| Formula | Method | Remark | Result |
|---|---|---|---|
| AlSb (110) with a Ti$_5$Si$_3$ (10-10) overlayer | r2SCAN+rVV10 | this method failed a lab check: work of separation | work per unit area to separate the interface into two free surfaces 2.20 J/m2 |
| Zr$_3$GeO$_8$ (101) with a TiAl$_3$ (101) overlayer | r2SCAN+rVV10 | this method failed a lab check: work of separation | work per unit area to separate the interface into two free surfaces 2.20 J/m2 |
| ZrC (100) with a VNi$_3$ (001) overlayer | r2SCAN+rVV10 | - | work per unit area to separate the interface into two free surfaces 4.43 J/m2; minimum distance across the interface d$_{min}$ 2.03 Å; contact potential difference Φ(VNi$_3$) − Φ(ZrC) 0.77 eV |
| MoSe$_2$ (0001) with a SrNiF$_6$ (11-20) overlayer | r2SCAN+rVV10 | - | work per unit area to separate the interface into two free surfaces 0.38 J/m2; minimum distance across the interface d$_{min}$ 2.87 Å; dipole-induced potential shift at the interface 2.25 eV |
| Os(0001) on HfO2(210) (polar orthorhombic hafnia structure) | r2SCAN+rVV10 | this method failed a lab check: a work of adhesion's change between two substrates | reversible work per unit area to separate the interface into two free surfaces 1.99 J/m2; interfacial work of adhesion (bounded above by 2γ of the metal) 1.99 J/m2; wetting angle θ 117 degrees |
| Pt(001) on GeO2(110) (rutile structure) | r2SCAN+rVV10 | this method failed a lab check: a work of adhesion's change between two substrates | reversible work per unit area to separate the interface into two free surfaces 1.36 J/m2; interfacial work of adhesion (bounded above by 2γ of the metal) 1.36 J/m2; wetting angle θ 117 degrees |
| Ti$_2$InN (0001) with a MoP (10-10) overlayer | r2SCAN+rVV10 | - | work per unit area to separate the interface into two free surfaces 4.85 J/m2; minimum distance across the interface d$_{min}$ 2.30 Å; contact potential difference Φ(MoP) − Φ(Ti$_2$InN) 0.52 eV |
| TiSe$_2$ (0001) with an AuSn$_4$ (010) overlayer | r2SCAN+rVV10 | - | work per unit area to separate the interface into two free surfaces 0.54 J/m2; minimum distance across the interface d$_{min}$ 2.64 Å; contact potential difference Φ(AuSn$_4$) − Φ(TiSe$_2$) -1.27 eV |
| Pm-3m TiRu(110) on P2/c GdTaO4(010) | r2SCAN+rVV10 | this method failed a lab check: work of separation | work per unit area to separate the interface into two free surfaces 1.82 J/m2 |
| Pbam Ru5Si3(010) on Fm-3m CaF2(110) | r2SCAN+rVV10 | this method failed a lab check: work of separation | work per unit area to separate the interface into two free surfaces 1.05 J/m2 |
| β-MoTe$_2$ (001) with a Pt$_2$Si$_3$ (0001) overlayer | r2SCAN+rVV10 | - | work per unit area to separate the interface into two free surfaces 0.91 J/m2; minimum distance across the interface d$_{min}$ 2.67 Å; contact potential difference Φ(Pt$_2$Si$_3$) − Φ(MoTe$_2$) -0.13 eV |
| Ge (111) with a RuSi (100) overlayer | r2SCAN+rVV10 | - | work per unit area to separate the interface into two free surfaces 2.45 J/m2; minimum distance across the interface d$_{min}$ 2.39 Å; dipole-induced potential shift at the interface 0.35 eV |
| SnSe (010) [Cmcm] with a NdMg$_2$ (100) overlayer | r2SCAN+rVV10 | this method failed a lab check: work of separation | work per unit area to separate the interface into two free surfaces 1.27 J/m2 |
| cubic Rb2PtCl6(100)/cubic Sc2O3(100) | r2SCAN+rVV10 | - | work per unit area to separate the interface into two free surfaces 0.74 J/m2; minimum distance across the interface d$_{min}$ 2.56 Å; dipole-induced potential shift at the interface -1.13 eV |
| Cu$_2$CdSnTe$_4$ (103) with a CuAl$_2$ (101) overlayer | r2SCAN+rVV10 | this method failed a lab check: work of separation | work per unit area to separate the interface into two free surfaces 1.24 J/m2 |
| Y$_3$TaO$_7$ (100) with an IrO$_2$ (100) overlayer | r2SCAN+rVV10 | this method failed a lab check: work of separation | work per unit area to separate the interface into two free surfaces 1.29 J/m2 |
| Ti$_3$SiC$_2$ (0001) with a ZrRh$_3$ (111) overlayer | r2SCAN+rVV10 | - | work per unit area to separate the interface into two free surfaces 5.15 J/m2; minimum distance across the interface d$_{min}$ 2.34 Å; contact potential difference Φ(ZrRh$_3$) − Φ(Ti$_3$SiC$_2$) -0.31 eV |
| bilayer Zr$_2$PTe$_2$ | r2SCAN+rVV10 | this method failed a lab check: work of separation | energy per unit area required to separate the layers 0.364 J/m2 |
| AgMg (110)/layered boron nitride-type BN (0001) stack | r2SCAN+rVV10 | this method failed its lab check | reversible work per unit area to separate the interface into two free surfaces 0.31 J/m2; interfacial work of adhesion (bounded above by 2γ of the metal) 0.31 J/m2; wetting angle θ 136 degrees |
| Fm-3m CoSi2(111) on Fd-3m YNi2(111) | r2SCAN+rVV10 | - | work per unit area to separate the interface into two free surfaces 3.70 J/m2; minimum distance across the interface d$_{min}$ 2.23 Å; contact potential difference Φ(CoSi$_2$) − Φ(YNi$_2$) 1.48 eV |
| LaOF (101) with a MnGa (110) overlayer | r2SCAN+rVV10 | this method failed a lab check: work of separation | work per unit area to separate the interface into two free surfaces 1.10 J/m2 |
| Fm-3m NbC(100) on P-6m2 WN(10-10) | r2SCAN+rVV10 | - | work per unit area to separate the interface into two free surfaces 1.10 J/m2; minimum distance across the interface d$_{min}$ 2.47 Å; contact potential difference Φ(NbC) − Φ(WN) -1.30 eV |
| Ba (110)/RuSi (110) stack | r2SCAN+rVV10 | - | reversible work per unit area to separate the interface into two free surfaces 1.91 J/m2; interfacial work of adhesion (bounded above by 2γ of the metal) 0.80 J/m2; wetting angle θ 0 degrees; film–substrate separation 2.69 Å |
| Ir (111)/CaO (001) stack | r2SCAN+rVV10 | this method failed a lab check: a work of adhesion's change between two substrates | reversible work per unit area to separate the interface into two free surfaces 1.08 J/m2; interfacial work of adhesion (bounded above by 2γ of the metal) 1.08 J/m2; wetting angle θ 129 degrees |